Simulation summary

V substituting for Mn in MnAl (Pm-3m) (1 in 16) was studied in BLYP, where its D(E) averaged from about 0.4 eV below to about 0.4 eV above EF equals 1.028 states/eV per atom, its spin polarization near the Fermi level equals -45.50 %, its total magnetic moment per cell equals 36 μB and its maximum spin magnetic moment on a single atom equals 2.373 μB.
Within vdW-DF3-opt1, a Ca-for-Nb substitution in C15 NbCo2 (#227) (site fraction 1/8) is found to have a D(E) averaged from about 0.4 eV below to about 0.4 eV above EF of 1.442 states/eV per atom.